crystal & symmetry & case & method & remark & result \\
\hline
SBr + F channel of gas-phase SFBr dissociation & - & - & PBE0-D3(BJ)//ωB97X-D3(BJ) & not checked against measurements & bond dissociation energy at 0 K 3.35 eV \\
layered hexagonal (held flat) AlN with Er on 25% of the cation sites & - & stress-free, one quasi-random Al36Er12N48 cell & DFT-r2SCAN & the same calculation in HSE06 missed its lab check; 4f levels left out & computed band gap (counting any defect levels) 2.12 eV \\
monoclinic hafnium(IV) oxide & P2$_{1}$/c & V$_{Hf}$, μ$_{tot}$(q = -2) = 0 μB, μ$_{tot}$(q = -3) = 1 μB, q = -3 in a metastable atomic configuration & DD-r2SCAN + one-dimensional multiphonon theory with HSE06 coupling & one charge is never the lowest (negative U); a lower electronic state was found; the carrier changes its orbital on the way; one vibration describes it poorly; from an extrapolated curve; such values missed their lab check badly, and real capture can be far faster & direct multiphonon capture cross-section at 300 K (electron capture at charge -2) 6.8e-20 cm² \\
two-atom system of uncharged Ca and Pd in free space & - & spin treatment: unrestricted, state: lowest found & scalar-relativistic r2SCAN & - & net number of unpaired spins (1.4 Å apart) 0.00; net number of unpaired spins (1.5 Å apart) 0.00; net number of unpaired spins (1.6 Å apart) 0.00; net number of unpaired spins (1.8 Å apart) 0.00; net number of unpaired spins (2 Å apart) 0.00 \\
Mo$_{3}$Si (trimolybdenum silicide) & Pm$\bar{3}$n & off-center B on Mo's site & DFT-r2SCAN & another form has nearly the same energy & relaxation volume (216-site supercell) -4.8 Å³; distance from the defect atom to the nearest Si atom 2.27 Å; displacement of the B defect atom from the center of its site 0.87 Å; Bader charge of the B defect atom -0.81 e \\
tin substituting for gallium together with added hydrogen near the amorphous HfO$_{2}$/amorphous InGaZnO$_{4}$ interface & - & distance from interface 1 into the amorphous InGaZnO$_{4}$: 2.9 Å & DFT-HSE06 & one site in one model; not checked against measurements & binding energy (positive if bound) relative to interstitial H 5.8 Å into the amorphous InGaZnO4 (Fermi level at the VBM of amorphous InGaZnO4) -0.23 eV; binding energy (positive if bound) relative to interstitial H 5.8 Å into the amorphous InGaZnO4 (Fermi level at mid-gap of amorphous InGaZnO4) -0.23 eV; binding energy (positive if bound) relative to interstitial H 5.8 Å into the amorphous InGaZnO4 (Fermi level at the CBM of amorphous InGaZnO4) -0.23 eV \\
amorphous SiO2 with 4.1 OH per nm² & - & reaction [C6H4N3]* + RuO4 → [C6H4N3]O2RuO2* at a full inhibitor layer of benzotriazole (bound by benzotriazole + OH* → C6H4N3* + H2O; 2.1 per nm²), 1.45 nm² cell, gas at 10 Pa & transition-state theory on optB88-vdW//r2SCAN+rVV10 & not checked against measurements; one patch of a glass that a learned potential made; the slab has a lower form; with estimated vibrations & Arrhenius activation energy of the reaction from the adsorbed state (250 °C) 0.75 eV; log10 of the rate constant of the reaction from the adsorbed state in s⁻¹ (250 °C) 4.8; log10 of the reverse rate constant in s⁻¹ (250 °C) 5.3; log10 of the forward rate per site in s⁻¹, ignoring the reverse reaction (250 °C) -0.4 \\
a-Si$_{3}$N$_{4}$ slab terminated by NH$_{2}$ (4.3 nm⁻²) and NH (4.3 nm⁻²) & - & tricarbonyl(trimethylenemethane)ruthenium adsorbed on a full inhibitor layer of butylamine (bound by BuNH2 → C4H11N*; 1.7 per nm²), cell footprint 1.16 nm² & optB88-vdW//r2SCAN+rVV10 & not checked against measurements; one patch of a glass that a learned potential made; the reference layer relaxed to a lower form; the slab has a lower form & molecular adsorption energy (negative if bound) -0.98 eV \\
near-interface O vacancy in SiO$_{2}$/4H-SiC(11$\bar{2}$0) & - & interface 1, depth 2.0 Å into a-SiO$_{2}$, 2 silicon neighbors & DFT-HSE06 & one site in one model; this method missed its lab check & transition level above valence band of 4H-SiC (+2/0) 0.01 eV; transition level below conduction band of 4H-SiC (+2/0) 3.12 eV; transition level above valence band of amorphous SiO2 (+2/0) 2.38 eV; transition level below conduction band of amorphous SiO2 (+2/0) 5.09 eV \\
gaseous Rh(dmae)2 & - & name: bis(2-dimethylaminoethoxo)rhodium & B2GP-PLYP-D3(BJ)//ωB97X-D3(BJ) & not checked against measurements & vertical ionization energy 6.51 eV; adiabatic ionization energy 6.16 eV; adiabatic electron affinity 0.41 eV; anion vertical detachment energy 0.73 eV \\
a-InGaZnO (In:Ga:Zn = 10:1:1) & - & O atom (bonded to 4 In; 3.07 Å from the defect) at interstitial H (charge -1; as H on metal; nearest metals In at 1.8 Å, In at 2.1 Å, In at 2.9 Å, In at 2.9 Å and In at 3.2 Å) & DFT-r2SCAN & not checked against measurements; a learned potential made the glass; usually not the lowest form at this charge; without the cell's charged background, about 0.2 eV higher per unit of positive charge; with the core hole its sign may differ & initial-state O 1s binding-energy shift (relative to its element's mean in the defect-free film) 0.30 eV; initial-state O 1s binding-energy shift (relative to the same atom without the defect) 0.43 eV \\
wurtzite aluminium nitride & - & Be$_{Al}$, lowest-energy configuration for each charge state & DFT-HSE06 & not checked against measurements & change in formation energy at a hydrostatic volume change of -1.5% (charge -1, Fermi level at the valence band top) -83 meV; change in formation energy at a hydrostatic volume change of +1.5% (charge -1, Fermi level at the valence band top) 76 meV; change in formation energy at -2% biaxial strain in the (001) plane (charge -1, Fermi level at the valence band top) 4 meV; change in formation energy at +2% biaxial strain in the (001) plane (charge -1, Fermi level at the valence band top) -57 meV; change in formation energy at -1% strain under uniaxial stress along [100] (charge -1, Fermi level at the valence band top) 8 meV; change in formation energy at +1% strain under uniaxial stress along [100] (charge -1, Fermi level at the valence band top) -10 meV \\
gas-phase reaction Zr(NMe2)3(NEtMe) → ZrH(NMe2)3 + MeN=CHMe & - & - & r2SCAN-D4//PBE0-D3(BJ) & not checked against measurements; the saddle lies below the separated products & activation enthalpy at 298 K (one step) 155.7 kJ/mol \\
the reaction SiBr* → Br* + Si* on Si-terminated TaSi2(10-12) & - & - & r2SCAN+rVV10//rev-vdW-DF2 & not checked against measurements & reaction energy (each species adsorbed separately) -0.19 eV \\
gaseous Mo(O)Me & - & name: methyloxomolybdenum & PBE0-D3(BJ)//ωB97X-D3(BJ) & not checked against measurements & vertical ionization energy 7.77 eV; adiabatic ionization energy 7.57 eV; vertical electron affinity 0.84 eV \\
the gas-phase reaction Mo(NMe2)4 → Mo(NMe2)3 + NMe2 & - & - & ωB97M(2)//PBE0-D3(BJ) & not checked against measurements & bond dissociation enthalpy at 298 K 315.8 kJ/mol \\
homogeneous gas reaction Ta(CH$_{3}$)$_{3}$Cl$_{2}$ + H → Ta(CH$_{3}$)$_{3}$Cl + HCl (abstraction by H) & - & - & ωB97M-V on a saddle from the learned potential OrbMol-v2 & not checked against measurements; DFT didn't confirm this saddle; strong spin-orbit coupling is left out & transition-state electronic energy relative to the separated reactants (doublet path) -7.5 kJ/mol \\
thermal ALD of Ir on Ir(211) from Ir(CH2CHCHCH2)Cp, then HCOOH & - & doses: 10 Pa for 2 s then 100 Pa for 10 s, with 5 s purges & a mean-field microkinetic model on optB88-vdW//rev-vdW-DF2 (worse than guessing on published processes) & this model missed its lab check; every site acts as a step edge in the model; the precursor already loosens a ligand as it lands; the model has no sink for the precursor's carbon, so any that stays limits growth; no growth of Ir, with solid C favoured; that may be false, as this functional puts deposition too far uphill; a gap in growth may be false, as a full layer can jam in the model & net Ir growth per cycle (300 °C) 0.00 atoms/nm²; net Ir growth per cycle (400 °C) 0.00 atoms/nm² \\
Y–Si co-doped polar o-phase HfO$_{2}$ (Pca2_1) with Y on 6.25% and Si on 3.12% of cation sites, compensated by vacancies on 1.56% of O sites & - & zero stress, single Hf$_{29}$Y$_{2}$SiO$_{63}$ SQS cell, homogeneous polarization switching with polar and spacer layers interchanged & r2SCAN+rVV10 & includes an atom's hop to another site; another path to the same state is lower & volume per cation site (at the transition state) 35.75 Å³; computed band gap (at the transition state) 4.71 eV \\
a-In-Zn-O (cation ratio In:Zn = 1:3) & - & Zn atom (bonded to 3 O; to 4 O without the defect; 1.77 Å from the defect) at an O vacancy holding one H (charge -1; as H on metal; the missing O was bonded to 1 In and 3 Zn; nearest metals In at 1.4 Å, Zn at 1.8 Å, Zn at 2.1 Å, Zn at 2.7 Å and Zn at 3.3 Å) & DFT-r2SCAN & not checked against measurements; a learned potential made the glass; it may ionize in a larger cell; metals trap two of the electrons, and in HSE06 such forms are almost never as stable as charge +1; without the cell's charged background, about 0.2 eV higher per unit of positive charge; with the core hole its sign may differ & initial-state Zn 1s binding-energy shift (relative to its element's mean in the defect-free film) 0.58 eV; initial-state Zn 1s binding-energy shift (relative to the same atom without the defect) 0.74 eV \\
gas-phase dissociative electron attachment e⁻ + SnMeF → SnMe + F⁻ & - & - & B2GP-PLYP-D3(BJ)//ωB97X-D3(BJ) & not checked against measurements & thermochemical threshold energy at 0 K 1.71 eV \\
SrAu2Al2 & P4/nmm & r2SCAN structure & PBEsol + Boltzmann transport with a constant mean free path & not checked against measurements & transverse orbital magnetoresistance Δρ/ρ (averaged over three axes, with field times mean free path at 100 T nm) 3.0 %; transverse orbital magnetoresistance Δρ/ρ (averaged over three axes, with field times mean free path at 1000 T nm) 91 %; longitudinal orbital magnetoresistance Δρ/ρ (averaged over three axes, with field times mean free path at 100 T nm) 1.4 %; longitudinal orbital magnetoresistance Δρ/ρ (averaged over three axes, with field times mean free path at 1000 T nm) 20 % \\
gas-phase reaction BMe2(NEtMe) → BMe2 + NEtMe & - & - & a collision-limit estimate on ωB97M(2)//PBE0-D3(BJ) & not checked against measurements & log10 of an upper bound on the high-pressure rate constant in s⁻¹ (200 °C) -37.2; log10 of an upper bound on the high-pressure rate constant in s⁻¹ (300 °C) -27.1; log10 of an upper bound on the high-pressure rate constant in s⁻¹ (400 °C) -20.1 \\
gas-phase dissociation PdCl2(PMe3) → PdCl2 + PMe3 & - & - & B2GP-PLYP-D3(BJ)//ωB97X-D3(BJ) & not checked against measurements & bond dissociation energy at 0 K 3.51 eV \\